With DFT-r2SCAN, we obtain for orthorhombic La5CoGe2 [#55] a mean Bader charge (La) of 1.10 e, a mean Bader charge (Co) of -1.72 e and a mean Bader charge (Ge) of -1.89 e.

With r²SCAN+rVV10, we obtain for hexagonal Gd6FeBi2 [#189] (remark: metallic, and in good metals electrons carry most of the heat) a bulk over shear modulus of 1.90, a longitudinal sound speed of 3.29 km/s, a transverse sound speed of 1.83 km/s, a mean sound speed of 2.03 km/s, a Debye temperature of 198 K and a minimum lattice thermal conductivity of 0.41 W/(m K).

With DFT-r2SCAN, we obtain for monoclinic Mg8Ag2Sn [#12] a volume of 22.1 Å³ per atom.

With DFT-r2SCAN, we obtain for tetragonal MgIr2Al2 [#127] a quadrupole coupling size (Al) of 6.25 MHz and a highest NQR line (Al) of 1.72 MHz.

With r²SCAN+rVV10, we obtain for orthorhombic C2H8I3NSn [#33] a density of 3.57 g/cm³.

With DFT-r2SCAN, we obtain for cubic ScIrPtSn [#216] an absorption of a small sphere in water (400 to 700 nm) of 16 μm²/μm³ and an absorption of a small sphere in water (700 to 1350 nm) of 8.0 μm²/μm³.

With DFT-r2SCAN, we obtain for hexagonal NaPuO2(CO3) [#194] a hole mass (in the ab plane) of 26 m_e.

With r²SCAN+rVV10, we obtain for rhombohedral Y8Te3Se3S [#166] a states at the Fermi level of 0.33 per eV per atom.

With DFT-r2SCAN, we obtain for orthorhombic BaBi2O5 [#63] a sunlight absorbed by an opaque piece of 73 %, a daylight through a 10 nm film of 87 %, a width of hyperbolic range of 0.62 eV and a mean interband ε2 from 800 to 2500 nm of 10.

With DFT-r2SCAN, we obtain for tetragonal Sc2ZrAl5 [#139] an electrons per atom (filled shells, Sc 3d) of 2.0, a band centre from the Fermi level (filled shells, Sc 3d) of -1.60 eV, an electrons per atom (filled shells, Zr 4d) of 3.5, a band centre from the Fermi level (filled shells, Zr 4d) of -2.38 eV, an electrons per atom (filled shells, Al 3p) of 2.2 and a band centre from the Fermi level (filled shells, Al 3p) of -3.24 eV.

Calculations on rhombohedral NpAm6O12 [#148] with DFT-r2SCAN yield a net moment of 1.95 μB per atom.

With r²SCAN+rVV10, we obtain for monoclinic KLiPbCl4 [#11] a hole mass (at 3° from [101]) of 1.9 m_e, a hole mass (along b) of 1.9 m_e and a hole mass (at 17° from [10−1]) of 5.7 m_e.